Nb10SnPb in C2/m, -2.25% uniaxial strain along [100] | PET-OMAD-S (machine-learned potential) | volume: 18.1 Å³ per atom
ZnHfO3 in R-3 | evGW@r²SCAN | calculated smallest direct gap: 6.680 eV
Ti3Ir2PtAl3 in P-62m | BLYP | volume: 16.2 Å³ per atom
KAlO2 (potassium metaaluminate) in P-3m1 | DD-r²SCANH | calculated smallest direct gap: 8.014 eV
t-hafnium(IV) oxide, (001) biaxial strain, ε = -2.4% | Hartree-Fock | calculated band gap: 15.04 eV [observed: unstrained HfO2 (phase not stated): band gap 6.07 eV]
MgZnO2 in Pmmn, +1.5% biaxial strain in the (100) plane | r2SCAN meta-GGA | longest distance from O to its first shell of neighbours: 2.155 Å | strain normal to the (100) plane: -0.918 %
Ga5Al2SbAs6 in R3m, +3% strain along the [11-20] axis, no transverse cell relaxation | r2SCAN meta-GGA (remark: without LO-TO splitting) | highest zone-center phonon frequency: 370 cm⁻¹
KPS in P21/m | SevenNet-0 (machine-learned potential) | formation energy: -0.71 eV per atom